[r²SCAN] Zr4CuN2 (Cmcm), nickel interstitial: binding energy of an extra nickel atom to the host lattice = -2.52 eV, partial atomic volume of a single added Ni atom = 13.0 Å3, change in total cell magnetisation on addition of one nickel atom = 0.00 μ_B
[r²SCAN] scandium(II) oxide (Pmmn), nickel interstitial: binding energy of an extra nickel atom to the host lattice = -1.16 eV, partial atomic volume of a single added Ni atom = 12.9 Å3, change in total cell magnetisation on addition of one nickel atom = 1.74 μ_B
[r²SCAN] β-gallium sesquiselenide (Cc), nickel interstitial: binding energy of an extra nickel atom to the host lattice = -0.92 eV, partial atomic volume of a single added Ni atom = 2.7 Å3, change in total cell magnetisation on addition of one nickel atom = 0.00 μ_B
[r²SCAN] ZrCuSiAs-type LaMnAsO (P4/nmm), interstitial Ni: binding energy of an extra nickel atom to the host lattice = -1.95 eV, partial atomic volume of a single added Ni atom = 12.4 Å3, change in total cell magnetisation on addition of one nickel atom = 0.00 μ_B